Calculated properties

formula, symmetry, system, method, result
InBiS2, -, "(100) film, about 12 Å thick (on the ordered crystal's own axes), with O for the outermost S", GGA-PBEsol, DOS near EF (about ±0.2 eV) 0.162 states/eV per atom
tetragonal Fe-Pt-Pd-Ni compound FePtPdNi, "I4̄m2, tetragonal", "(1 0 0)-oriented surface, 7.6-Å-thick slab", HSE, DOS near EF (about ±0.2 eV) 0.333 states/eV per atom; spin polarization near the Fermi level -40.57 %; max. atomic spin moment ms 3.664 μ_B
cubic Mn₂FeGe (manganese iron germanide), "F4̄3m, cubic", "(1 1 0)-oriented surface, 4.0-Å-thick slab", HISS, DOS near EF (about ±0.2 eV) 0.229 states/eV per atom; spin polarization near the Fermi level -9.38 %; max. atomic spin moment ms 4.355 μ_B
orthorhombic Nb-W compound NbW, "Cmmm, orthorhombic", -, r2SCAN-L, DOS near EF (about ±0.2 eV) 0.710 states/eV per atom; avg. Fermi velocity vF 6.705 10⁵ m/s